Simulation summary

Within HSE06 hybrid DFT, a complex of substitutional N on the P site and H at an interstitial site in InP (indium monophosphide) (charge 0, spin 1/2, about C3v symmetry, nucleus: In with 1 H at 2.32 Å and 3 P at 2.55 Å, with the most spin) (remark: the isotropic part lacks core polarization) is found to have an isotropic ¹¹⁵In hyperfine coupling a of 2134 MHz and an axial ¹¹⁵In hyperfine coupling b (A∥ = a + 2b) of 135 MHz.